Calculated properties

| crystal | symmetry | functional | result |
|---|---|---|---|
| MnRuRhSi | F-43m | r2SCAN meta-GGA | 3p-projected electron count per Si site in the occupied bands 2.8; barycentre of the filled part of the Si 3p band referenced to the Fermi energy -4.85 eV |
| Ba1 Pb2 Sb2 | R-3m, rhombohedral | r²SCAN+rVV10 | 5p-projected electron count per Ba site in the occupied bands 6.0; barycentre of the filled part of the Ba 5p band referenced to the Fermi energy -14.02 eV; 6s-projected electron count per Pb site in the occupied bands 1.8; barycentre of the filled part of the Pb 6s band referenced to the Fermi energy -8.48 eV; 6p-projected electron count per Pb site in the occupied bands 2.1; 5s-projected electron count per Sb site in the occupied bands 1.7 |
| Ti2Ir3Sn2 | R3m | r2SCAN meta-GGA | 5p-projected electron count per Sn site in the occupied bands 2.9; barycentre of the filled part of the Sn 5p band referenced to the Fermi energy -4.67 eV |
| Ga6 Pt1 Ru5 | Immm, orthorhombic | r2SCAN meta-GGA | 4d-projected electron count per Ru site in the occupied bands 7.5; barycentre of the filled part of the Ru 4d band referenced to the Fermi energy -2.02 eV; 5d-projected electron count per Pt site in the occupied bands 8.9; barycentre of the filled part of the Pt 5d band referenced to the Fermi energy -3.82 eV; 4s-projected electron count per Ga site in the occupied bands 0.9; barycentre of the filled part of the Ga 4s band referenced to the Fermi energy -7.58 eV |